Simulation summary

Fe8 Mn1 [#139] by r2SCAN -> formation energy 0.04 eV/atom
Sc4TaRu5 [P4/mmm], (105) surface by r2SCAN+rVV10 -> surface energy 2.52 J/m2